Computed values

When dissociative ionization of gas-phase CH₂Cl by electron impact to give CHCl⁺ + H + 2e⁻ is calculated with r2SCAN-D4//ωB97X-D3(BJ) (remark: not checked against measurements), the 0 K thermochemical limit for the reaction is 13.50 eV. We ran r2SCAN+rVV10 on the reaction O-SiH3* + H2O + H2O → O-SiH2(OH)* + H2 + H2O (co-reactant's ligand exchange; following O-H* + SiH3(NiPr2) → O-SiH3* + HNiPr2; the grafted Si is bonded to one O of the surface) on α-cristobalite SiO2(101) with 4.9 single silanols per nm² (1.63 nm² cell) and found that its net Bader charge of the reacting Si atom at the saddle point is 3.07 e. When a C atom (bonded to 3 H and Pt; one of 2 alike) of intact adsorbed Pt(MeCp)Me3 on Ru(0001) with a quarter monolayer of atomic oxygen adsorbed at hcp hollows in a (2×2) arrangement (θ = 0.99 nm⁻²) is calculated with r2SCAN ΔSCF on r2SCAN+rVV10 geometries (remark: its lab check passed, but had no case like this; partly dissociated, with a bond stretched by over 18%), the EB(C 1s) (EF = 0, calibrated to one experimental line) is 283.94 eV. We ran r2SCAN+rVV10 on wurtzite AlN alloyed with Zn and Ti at 8.33% and 8.33% of the cation sites, respectively ((0001) film, εxx = εyy = -2%, single SQS cell (Al₄₀Zn₄Ti₄N₄₈)) and found that its volume per cation is 20.69 Å3, its c/a is 1.644, its u_avg (wurtzite internal parameter) is 0.3771 and its σin-plane, mean (+ tensile, − compressive) is -9.4 GPa. When a neutral K atom interacting with a neutral Au atom in vacuum (lowest state found, referenced to the free atoms) is calculated with scalar-relativistic LDA (remark: not checked against measurements), the two-body interaction energy at 0.3 Å separation is 8603.9 eV, the two-body interaction energy at 0.35 Å separation is 5782.7 eV, the two-body interaction energy at 0.4 Å separation is 3995.2 eV, the two-body interaction energy at 0.45 Å separation is 2823.9 eV, the two-body interaction energy at 0.5 Å separation is 2047.4 eV and the two-body interaction energy at 0.6 Å separation is 1149.1 eV. We ran LAK on r2SCAN geometries on a Zn atom (bonded to 4 O; to 5 O without the defect; 3.73 Å from the defect) at interstitial H (charge +1; as a hydroxyl; nearest metals Ga at 2.3 Å, In at 2.7 Å, In at 2.8 Å, Ga at 2.8 Å and In at 3.0 Å) in amorphous form of InGaZnO₄ (remark: such values missed their lab check; a learned potential made the glass) and found that its zinc-67 quadrupolar coupling C_Q is -29.8 MHz. When a pair made of O at an interstitial site and F at an interstitial site in zinc-blende SiGe (ordered phase of the alloy, minimum-energy defect configuration at each q) is calculated with HSE06 (remark: not checked against measurements), the relaxation volume ΔV_rel of the -1 charge state, Fermi energy at the valence band edge is 15.5 Å3, the relaxation volume (charge state -1, electron reservoir at the CBM) is 18.2 Å3, the biaxial strain coefficient of the defect formation energy ((001) plane, tensile positive), lowest value over all orientations, charge state -1, Fermi energy at the valence-band edge is -114 meV/%, the upper bound over defect orientations of the formation energy change per unit tensile biaxial strain in the (001) plane, charge -1, Fermi level at VBM is -102 meV/%, the dE_f/dε for uniaxial stress ∥ [110] (ε > 0 in tension, q = -1, EF = E_VBM, min. over orientations) is -102 meV/% and the max ∂E_form/∂ε for [110] uniaxial stress, tension positive, maximum taken over orientations, charge state q = -1, εF = VBM is 3 meV/%. We ran optB88-vdW//rev-vdW-DF2 on the surface reaction Mo(OH)Cl₄_ads → MoOCl₄_ads + H_ads on single-crystal Mo(110) (remark: this method puts whole depositions too far uphill) and found that its reaction energy relative to isolated adsorbed species, without coadsorbate interactions is -0.94 eV. When the elementary step CHCHC* → CHC* + CH* on Rh(111) at an N precoverage of 4.0 nm⁻² (simulation cell of 1.01 nm² in the surface plane) is calculated with r2SCAN+rVV10//rev-vdW-DF2 (remark: the same calculation in rev-vdW-DF2 missed its lab check on clean surfaces' barriers; the slab's lower magnetic state isn't used), the activation energy from the adsorbed reactant is 1.28 eV, the transition-state energy relative to the separately adsorbed products is 1.07 eV and the TS energy shift, covered minus clean surface, gas-referenced is 0.52 eV. We ran r2SCAN on slip by 1/6[112̄] on the (111) plane in Si (Fd3̄m, No. 227) (glide set, free-hole concentration of 10×10²⁰ cm⁻³) (remark: not checked against measurements) and found that its γus (normal relaxation only) is 1603 mJ/m², its u_max/u_slip on the γ-line, with relaxation only perpendicular to the slip plane is 0.5, its theoretical shear strength from the maximum slope of the γ-surface slip path, with relaxation only perpendicular to the slip plane is 22.19 GPa and its γ-surface energy at the full slip vector, atoms relaxed only perpendicular to the slip plane is 44.0 mJ/m². When the gas-phase reaction ZrF4(OH2) → ZrF4 + H2O is calculated with ωB97M-V//PBE0-D3(BJ) (remark: not checked against measurements), the BDE at 298 K is 69.4 kJ mol⁻¹, the Gibbs free energy of reaction at 298 K and 1 bar is 35 kJ mol⁻¹, the Gibbs free energy of reaction at 500 K and 1 bar is 11 kJ mol⁻¹ and the Gibbs free energy of reaction at 700 K and 1 bar is -13 kJ mol⁻¹. When Re on C's site in C (Fd-3m) is calculated with DD-RSH-CAM (remark: spin-orbit coupling matters here, and is left out; less sure for a partly filled d or f shell), the trap level Et − Ev (+1/0) is 1.71 eV and the trap depth Ec − Et (+1/0) is 3.85 eV. When Mg/La co-doped SrHfO₃ perovskite (1 Mg replacing Hf and 2 La replacing Sr per 8 f.u.) (lowest-energy configuration found, zero stress, space group P1) is calculated with r2SCAN+rVV10 (remark: not checked against measurements), the calculated energy gap is 4.59 eV. We ran r2SCAN + defect scattering theory on vanadium at a substitutional site in Nb (Im3̄m, No. 229) (remark: it's magnetic in only some functionals) and found that its specific residual resistivity (dilute limit) is 1.26 μΩ cm per at.%. When a surface Al atom (bonded to 3 O, and to C of the adsorbate; 0.2 Å above the adsorbate-free surface's top heavy atom) beside intact adsorbed GaEt3 on bare α-Al₂O₃ (0001) substrate (θ = 0.73 nm⁻²) is calculated with PBEsol ΔSCF on r2SCAN+rVV10 geometries (remark: its lab check passed, but had no case like this; at best metastable, as a reacted form is lower), the Al 2p3/2 BE shift from the substrate signal is 0.38 eV. We ran PBE0-D3(BJ) on gaseous AuCl(thf) (thf: tetrahydrofuran) and found that its molecular dipole moment is 9.06 D, its energy of the highest occupied molecular orbital is -6.85 eV, its calculated HOMO-LUMO energy gap is 5.98 eV, its ZPE is 316.2 kJ mol⁻¹, its S°(298 K) is 399 J/(mol K) and its harmonic wavenumber of the most intense infrared absorption is 941 1/cm. We ran ωB97X-D3(BJ) on gaseous HfBr3⁺ (singlet, cation of: hafnium tribromide) and found that its mode 1 harmonic frequency (6 modes sorted low to high) is 53 1/cm, its mode 2 harmonic frequency (6 modes sorted low to high) is 71 1/cm, its mode 3 harmonic frequency (6 modes sorted low to high) is 71 1/cm, its mode 4 harmonic frequency (6 modes sorted low to high) is 286 1/cm, its mode 5 harmonic frequency (6 modes sorted low to high) is 322 1/cm and its mode 6 harmonic frequency (6 modes sorted low to high) is 322 1/cm. We ran ωB97M-V//ωB97X-D3(BJ) on the appearance of F⁺ from gaseous GeFI₂ under electron impact (co-products: GeI₂ + 2 e⁻) (remark: not checked against measurements) and found that its 0 K thermochemical limit for the reaction is 20.86 eV. When wet-chemical oxidation of the Ge-H bond in Ge(OH)₃-H with an aqueous H₂O₂ solution (extra explicit H2O: 3, etchant: 1 mol/L, path: alternative to lowest found, mechanism: multistep oxidation) is calculated with PBE0-D3(BJ)/SMD//B3LYP-D4 (remark: this method missed its lab check; ωB97M-V's barriers for Ge and SiGe are far above those from measured etch rates), the overall free-energy barrier ΔG‡ (25 °C, largest climb from the reactants or any earlier minimum) is 127.6 kJ mol⁻¹. We ran transition-state theory on optB88-vdW//r2SCAN+rVV10 on PH3 adsorbed on clean Ge(100)-p(2×2) with buckled dimers (lateral cell area: 1.28 nm²) (remark: not checked against measurements) and found that its activation energy of non-dissociative desorption at 250 °C (Arrhenius) is 0.73 eV, its log10 of the rate constant for non-dissociative desorption in s⁻¹ at 150 °C is 6.6, its log10 of the rate constant for non-dissociative desorption in s⁻¹ at 250 °C is 8.3, its log10 of the rate constant for non-dissociative desorption in s⁻¹ at 350 °C is 9.4 and its log10 of the rate constant for non-dissociative desorption in s⁻¹ at 450 °C is 10.2. When an ordered monolayer of the thiol C8H18S (R-SH → RS* + H*, R = octyl, H* on a surface anion) on bare rutile SnO2(110) (2.33 molecules per nm², 1 per cell) is calculated with r2SCAN+rVV10 on rev-vdW-DF2 geometries (remark: not checked against measurements; sensitive to the slab's thickness), the ΔE_rxn per molecule (vs uncoated surface + gas, negative if favourable) is -2.81 eV. When the dissociation step *SiH(CH₃)₃ → *SiH(CH₃)₂ + *CH₃ on the (111) facet of Ni is calculated with optB88-vdW//rev-vdW-DF2 (remark: the same calculation in rev-vdW-DF2 missed its lab check; it probably has a faster way to split), the activation energy from the adsorbed reactant is 1.34 eV and the apparent activation energy relative to the gas-phase reactant is 0.81 eV. We ran r2SCAN ΔSCF on HSE06 geometries on the mean line of the regular Si atoms inside the Si in a stack of HfSiO₄ on (001)-oriented Si (remark: one small model of the interface) and found that its EB(Si 2p) relative to E_VBM(Si), calibrated to one measured peak is 99.30 eV. We ran binary-encounter-Bethe (BEB) theory on Hartree-Fock orbitals with an ωB97M-V threshold on gaseous SiS2 (name: silicon disulfide) and found that its total electron-impact ionization cross section at the peak is 10.1 Å². When the reaction Mo((CH3)3CN)2(N(CH3)2)2(g) + 2 SiCl4(g) + 5 H2(g) → MoSi2(s) + 2 CH3C(CH2)CH3(g) + 2 CH3NCH2(g) + 8 HCl(g) + 2 NH3(g) is calculated with ωB97M(2) with measured sublimation enthalpies and rev-vdW-DF2's formation energy of the solid (remark: the same calculation in ωB97M-V missed its lab check), the ΔHr at 298 K is 6.05 eV. When gaseous N2O (10 Pa partial pressure, N₂ buffer gas at 100 Pa) is calculated with unimolecular rate theory on ωB97M-V//PBE0-D3(BJ) (remark: this method missed its lab check on main-group rates; the fastest channel needs a change of spin, so may be far slower), the upper-limit log10 k_tot (k_tot in s⁻¹), single-step unimolecular dissociation, all channels, 100 °C is -12.9, the upper-limit log10 k_tot (k_tot in s⁻¹), single-step unimolecular dissociation, all channels, 200 °C is -8.2, the upper-limit log10 k_tot (k_tot in s⁻¹), single-step unimolecular dissociation, all channels, 300 °C is -5.3, the upper-limit log10 k_tot (k_tot in s⁻¹), single-step unimolecular dissociation, all channels, 400 °C is -3.2 and the T at which k_uni,max = 0.01 s⁻¹ (upper bound, all one-step unimolecular decomposition channels) is 475 °C. We ran ωB97M-V without VV10//ωB97X-D3(BJ) on gaseous Mo(Me-amd)2 (name: bis(N,N'-dimethylacetamidinato)molybdenum) (remark: not checked against measurements) and found that its average static electronic dipole polarizability is 26.4 Å3. We ran r2SCAN+rVV10 on O₂ adsorbate on a bare α-MoO₃(010) slab (0.77 intact molecules per nm²) and found that its E_def,surf is 0.01 eV, its ΔE_def of the adsorbate is 0.00 eV, its adsorbate-surface interaction energy E_int at the adsorbed geometry is -0.15 eV, its Ec^nl contribution to E_ads is -0.10 eV, its change in zero-point energy upon adsorption is 0.02 eV and its highest harmonic ν̃ of the adsorbate is 1626 1/cm. We ran r2SCAN ΔSCF on HSE06 geometries on an Al atom (bonded to 5 O at 1.81 to 1.99 Å; 4.9 Å into the amorphous Al2O3 from the interface) in a stack of a-Al₂O₃/a-In₃GaZn₂O₈ stack (remark: atoms' shifts narrowly missed their lab check; one small model of the interface; the frozen core made Al's shifts 12% off in test molecules) and found that its Al 2p XPS peak shift towards higher binding energy from the average position inside the amorphous Al₂O₃ is 0.36 eV. We ran LAK on r2SCAN geometries on an In atom (bonded to 4 O and 1 H; to 5 O without the defect; 2.05 Å from the defect) at an O vacancy holding one H (charge -1; as H on metal; the missing O was bonded to 2 In, 1 Ga and 1 Zn; nearest metals In at 2.1 Å, Zn at 2.1 Å, Ga at 2.1 Å, In at 2.2 Å and Zn at 3.3 Å) in amorphous In-Ga-Zn oxide (In:Ga:Zn = 2:1:3) (remark: such values missed their lab check, which had only other elements; a learned potential made the glass; metals trap two of the electrons, and in HSE06 such forms are almost never as stable as charge +1; includes a lasting rearrangement of the glass) and found that its ¹¹⁵In NMR quadrupolar coupling parameter C_Q is -330 MHz. We ran r2SCAN + Landauer transport on substitutional Ti on Al sites at the Σ3 (112)[11̄0] STGB in CsCl-structured RuAl (4.59 solutes per nm² of boundary) (remark: this method missed its lab check on pure metals' clean boundaries; may not be converged) and found that its RA_doped − RA_clean is 0.077 fΩ m², its area-normalized resistance is 0.732 fΩ m², its mean electron reflectance is 50.0 % and its G/A (Landauer) is 0.6829 ×10¹⁵ S/m². When gaseous SeO2Br⁻ (singlet, anion of: bromodioxoselenium) is calculated with ωB97X-D3(BJ), the Se–O interatomic distance (central atom to ligand) is 1.618 Å, the Se-Br internuclear distance is 2.616 Å, the θ(Br–Se–O) is 102 deg and the angle subtended at Se by two O atoms is 111 deg.